Simulation summary

V_{In} (q = 0) (site 2 of 8) in ordered InSe₀.₈₇₅S₀.₁₂₅ (P3m1, #156) (48-atom cell, from the pure elements) was studied in HSE06+D3(BJ) (remark: doubtful: it includes the strain energy of another functional's geometry), where its E_form equals 3.11 eV. Within DFT-PBEsol, a neutral H interstitial in ZnO (R3m) (32-atom cell, O-rich) is found to have an E_form of 1.06 eV. Within DFT-r2SCAN, Hᵢ (q = 0) in Sn₅Si₂Ge₇ (R3m, #160) (42-atom cell, from the pure elements) is found to have an E_form of 1.86 eV. A neutral Sn vacancy (9-fold site) in Y3NiSn5 (P31m) (27-atom cell, from the pure elements) was studied in DFT (LDA) (remark: doubtful: it includes the strain energy of another functional's geometry), where its E_form equals 1.18 eV. Pd_{In} (q = 0) (next to 6 In, 4 Ir and 4 Pd) in In₄Pd₃Ir (P4/mmm, #123) (32-atom cell, from the pure elements) was studied in DFT-r2SCAN, where its E_form equals 0.57 eV. Within DFT-HSE06, v_{Cu} (q = 0) (site 1 of 7) in SnZnCu₁₄ (Amm2, #38) (48-atom cell, from the pure elements) (remark: doubtful: it includes the strain energy of another functional's geometry) is found to have an E_form of 1.14 eV. Within DFT-PBEsol, v_{Li} (q = 0) in Pb₂ScLiO₆ (R3, #146) (40-atom cell, from the pure elements) is found to have an E_form of 5.49 eV. Ga_{Si} (q = 0) (4-fold site) in GaNi₄La₂Si₃ (P-4m2, #115) (30-atom cell, from the pure elements) was studied in DFT-HSE06 (remark: doubtful: it includes the strain energy of another functional's geometry), where its E_form equals 0.39 eV.